RPBE run on C diffusion in bulk fcc Ir (remark: the same calculation in r2SCAN missed its lab check) finished: sum of migration energy and any defect formation energy = 1.49 eV
DFT-PBEsol run on Ti grain-boundary diffusion in the (11-22)[1-100] symmetric tilt GB of HCP Ru (remark: the same calculation in r2SCAN missed its lab check) finished: diffusion activation energy along [1-100], including any defect formation = 4.39 eV, diffusion activation energy along [11-2-3], including any defect formation = 3.77 eV, change in diffusion activation energy from bulk to boundary (direction of lowest activation energy) = -1.56 eV, lowest grain-boundary diffusion activation energy relative to bulk, including the segregation energy = -1.86 eV
DFT-r2SCAN run on Y diffusion along the Σ11 (113)[1-10] symmetric tilt grain boundary in fcc Rh (remark: this method missed its lab check) finished: diffusion activation energy along [1-10], including any defect formation = 2.64 eV, diffusion activation energy along [33-2], including any defect formation = 3.12 eV, change in diffusion activation energy from bulk to boundary (direction of lowest activation energy) = -0.49 eV, lowest grain-boundary diffusion activation energy relative to bulk, including the segregation energy = -1.22 eV
DFT-r2SCAN run on Mg diffusion along the bcc Mo Σ5[001](210) STGB (remark: this method missed its lab check; may depend on the cell's width) finished: diffusion activation energy along [001], including any defect formation = 2.83 eV, diffusion activation energy along [1-20], including any defect formation = 3.32 eV, change in diffusion activation energy from bulk to boundary (direction of lowest activation energy) = -1.48 eV, lowest grain-boundary diffusion activation energy relative to bulk, including the segregation energy = -2.13 eV